First-principles data

Task: estimate the r²SCAN+rVV10 result for germanium monotelluride (space group Fmmm, no. 69).
Answer: density of electronic states g(E) within roughly 0.4 eV on either side of the Fermi level 0.270 states/eV per atom

Task: estimate the DFT-PBEsol result for a neutral platinum-on-aluminum antisite defect (PtAl) (next to 6 Al, 6 Ni and 2 Pt) in PtNi₅Al₆ (space group Pmmm, no. 47) (24-atom cell).
Answer: density of electronic states g(E) within roughly 0.4 eV on either side of the Fermi level 0.470 states/eV per atom

Task: estimate the DFT-PBEsol result for Pb substituting for Sn in Zr5Sn3C (space group P63/mcm) (1 in 12).
Answer: density of electronic states g(E) within roughly 0.4 eV on either side of the Fermi level 0.552 states/eV per atom

Task: estimate the DFT-r2SCAN result for a neutral Y-on-Te antisite (site 1 of 2) in Y4IrTe3 (space group Cmmm) (32-atom cell).
Answer: density of electronic states g(E) within roughly 0.4 eV on either side of the Fermi level 0.639 states/eV per atom

Q: What does DFT-PBEsol give for TaNbW2 (space group P4/mmm)?
A: The density of electronic states g(E) within roughly 0.4 eV on either side of the Fermi level is 0.712 states/eV per atom.

Task: estimate the HSE03 result for a substitutional antimony impurity at the tin site (SbSn) in GeSi₂C₂Sn (space group P6₃mc, no. 186) (1 in 8).
Answer: density of electronic states g(E) within roughly 0.4 eV on either side of the Fermi level 0.146 states/eV per atom

Q: What does DFT-r2SCAN give for a substitutional antimony impurity at the phosphorus site (SbP) in U₂PN₂ (space group P3̄m1, no. 164) (1 in 6)?
A: The density of electronic states g(E) within roughly 0.4 eV on either side of the Fermi level is 0.855 states/eV per atom, the spin polarization near the Fermi level is 85.77 %, the net μ_spin per cell is 18 μ_B and the maximum site-projected spin moment is 1.569 μ_B.

Q: What does SCAN+rVV10 give for the neutral tin vacancy (VSn) in Pt₄GaSn (space group P4/mmm, no. 123) (24-atom cell)?
A: The density of electronic states g(E) within roughly 0.4 eV on either side of the Fermi level is 0.419 states/eV per atom.

Task: estimate the r²SCAN-L result for MoMnIr₂ (space group P4/mmm, no. 123) (remark: doubtful).
Answer: density of electronic states g(E) within roughly 0.4 eV on either side of the Fermi level 0.651 states/eV per atom, spin polarization near the Fermi level -12.13 % and maximum site-projected spin moment 2.153 μ_B

Q: What does SG4 give for a substitutional copper impurity at the tungsten site (CuW) in D019 WIr₃ (space group P6₃/mmc, no. 194) (1 in 6)?
A: The density of electronic states g(E) within roughly 0.4 eV on either side of the Fermi level is 0.583 states/eV per atom.

Q: What does optPBE-vdW give for a substitutional cadmium impurity at the zinc site (CdZn) in HfPdZn₄ (space group P6/mmm, no. 191) (1 in 24)?
A: The density of electronic states g(E) within roughly 0.4 eV on either side of the Fermi level is 0.357 states/eV per atom.

Task: estimate the r²SCAN+D3(BJ) result for TaV₂SnS₈ (space group P2/m, no. 10).
Answer: density of electronic states g(E) within roughly 0.4 eV on either side of the Fermi level 0.358 states/eV per atom, spin polarization near the Fermi level 81.26 % and maximum site-projected spin moment 1.595 μ_B

Task: estimate the DFT-r2SCAN result for a substitutional lead impurity at the bismuth site (PbBi) (site 2 of 2) in barium bismuthate (space group P1̄, no. 2) (1 in 6).
Answer: density of electronic states g(E) within roughly 0.4 eV on either side of the Fermi level 0.111 states/eV per atom

Task: estimate the r²SCAN+rVV10 result for 4Hc-TaSe2 (space group P63mc).
Answer: density of electronic states g(E) within roughly 0.4 eV on either side of the Fermi level 0.651 states/eV per atom

Q: What does DFT-PBEsol give for a neutral Sc vacancy in Sc2Rh6B (space group Fm-3m) (36-atom cell)?
A: The density of electronic states g(E) within roughly 0.4 eV on either side of the Fermi level is 0.801 states/eV per atom.

Task: estimate the DFT-HSE06 result for NiNbP2 (space group P63/mmc).
Answer: density of electronic states g(E) within roughly 0.4 eV on either side of the Fermi level 0.306 states/eV per atom

Q: What does r²SCAN-L give for Ti₆PdSb (space group Pm3̄, no. 200)?
A: The density of electronic states g(E) within roughly 0.4 eV on either side of the Fermi level is 1.180 states/eV per atom.

Q: What does DFT-r2SCAN give for a substitutional lead impurity at the bismuth site (PbBi) in Pd₃AuBi₂Sb₆ (space group R3̄, no. 148) (1 in 8)?
A: The density of electronic states g(E) within roughly 0.4 eV on either side of the Fermi level is 0.392 states/eV per atom.

Task: estimate the DFT-r2SCAN result for a neutral iridium-on-aluminum antisite defect (IrAl) in Mo₃IrPtAl₃ (space group R3, no. 146) (32-atom cell).
Answer: density of electronic states g(E) within roughly 0.4 eV on either side of the Fermi level 0.744 states/eV per atom

Task: estimate the DFT-PBEsol result for Pt4CuSe8 (space group R-3m).
Answer: density of electronic states g(E) within roughly 0.4 eV on either side of the Fermi level 0.238 states/eV per atom

Q: What does HSE12s give for MgScPt4Si2 (space group Amm2)?
A: The density of electronic states g(E) within roughly 0.4 eV on either side of the Fermi level is 0.248 states/eV per atom.

Task: estimate the r²SCAN+rVV10 result for the neutral lanthanum vacancy (VLa) in CaLaNi₄In₂ (space group Pmm2, no. 25) (32-atom cell).
Answer: density of electronic states g(E) within roughly 0.4 eV on either side of the Fermi level 0.756 states/eV per atom

Q: What does DFT-PBEsol give for MgLaSn (space group P6₃/mmc, no. 194)?
A: The density of electronic states g(E) within roughly 0.4 eV on either side of the Fermi level is 0.540 states/eV per atom.

Q: What does DFT-PBEsol give for the neutral hafnium vacancy (VHf) (9-fold site) in Hf₂TaMoSi₂ (space group Pmn2₁, no. 31) (24-atom cell)?
A: The density of electronic states g(E) within roughly 0.4 eV on either side of the Fermi level is 0.488 states/eV per atom.